Simulation summary

* a regular Zn-O bond near the interface of amorphous SiO2 on amorphous InGaZnO4, 0.6 Å into the amorphous SiO2 from interface 1, total charge 0, reaction: Zn-O + H2 → Zn-H + H-O: HISS (remark: one path at one site in one model; the bonds that change differ from those named; not checked against measurements) energy of the initial state relative to the neutral site alone and H2 in the gas -0.01 eV, energy of the transition state relative to the neutral site alone and H2 in the gas 2.51 eV, energy of the final state relative to the neutral site alone and H2 in the gas 2.03 eV
* regular In-O bonding site near the all-amorphous interface of HfO$_{2}$ on In$_{3}$GaZn$_{2}$O$_{8}$, 2.3 Å into the amorphous In3GaZn2O8 from interface 1, total charge 0, reaction: In-O + H2 → In-H + H-O: HSE06 (remark: one path at one site in one model; the bonds that change differ from those named; not checked against measurements) energy of the initial state relative to the neutral site alone and H2 in the gas 0.54 eV, energy of the transition state relative to the neutral site alone and H2 in the gas 1.59 eV, energy of the final state relative to the neutral site alone and H2 in the gas 1.19 eV
* V_O near the orthorhombic HfO$_{2}$(100)/amorphous SiO$_{2}$ interface, 0.7 Å into the orthorhombic HfO2 from interface 1, total charge 0, reaction: among the atoms of the O vacancy + H2, a step that breaks O-Si and forms Hf-O and Hf-H: RPBE (remark: one path at one site in one model; the start was held apart, and is no minimum; not checked against measurements) energy of the initial state relative to the neutral site alone and H2 in the gas 0.16 eV
* regular Al-O bonding site near the all-amorphous interface of Al$_{2}$O$_{3}$ on InGa$_{3}$Zn$_{2}$O$_{8}$, 0.8 Å into the amorphous Al2O3 from interface 2, total charge 0, reaction: Al-O + H2 → Al-H + H-O: RPBE (remark: one path at one site in one model; not checked against measurements) energy of the initial state relative to the neutral site alone and H2 in the gas 1.48 eV, energy of the transition state relative to the neutral site alone and H2 in the gas 1.73 eV, energy of the final state relative to the neutral site alone and H2 in the gas 1.67 eV